First-principles data

According to r²SCAN+rVV10, the reaction Zn-O + HCl → Zn-Cl + H-O of one molecule with one Zn-O bond in amorphous Zn2SiO4 (at one 2 Å bond picked as typical, with the attacked Zn bonded to 5 O, and the leaving O to 4 Zn at angles of 87°, 119° and 126° to the bond, before the molecule comes) (remark: a learned potential made the glass) has an attacked-Zn Bader charge of 1.34 e and a leaving O Bader charge of -1.26 e.
At the r²SCAN+rVV10 level, the reaction Zn-O + H2O → Zn-OH + H-O of one molecule with one Zn-O bond in amorphous phase of ZnSnO$_{3}$ (at one 1.99 Å bond picked as typical, with the attacked Zn bonded to 4 O, and the leaving O to 4 Zn at angles of 90°, 109° and 113° to the bond, before the molecule comes) (remark: a learned potential made the glass) shows an attacked-Zn Bader charge of 1.31 e and a leaving O Bader charge of -1.25 e.